Q: What does r2SCAN on r2SCAN+rVV10 geometries give for a C atom (bonded to H, 2 C and Co; one of 5 alike) of intact adsorbed CoCp(CO)2 on bare, unpassivated (001) surface of the monoclinic polymorph of HfO$_2$ (at a coverage of 0.95/nm²) (remark: the surface is metastable, as it has a lower form; a bond of the surface opens; less sure, as electrons probably drifted into a level that the hole pulls down)?
A: The C Bader charge (core-hole state, incl. hole charge) is -1.26 e and the number of electrons gained by the adsorbate on core-hole formation from Bader analysis, which overestimates the charge transfer is 0.28.

Q: What does r2SCAN on r2SCAN+rVV10 geometries give for a C atom (in a molecule with no bond to the surface; bonded to O and Co; one of 2 alike) of intact adsorbed CoCp(CO)2 on hydroxylated α-Al2O3(0001), with 15.3 bridging OH per nm² (coverage 0.73 per nm²) (remark: less sure, as electrons probably drifted into a level that the hole pulls down)?
A: The C Bader charge (core-hole state, incl. hole charge) is 0.38 e and the number of electrons gained by the adsorbate on core-hole formation from Bader analysis, which overestimates the charge transfer is 0.08.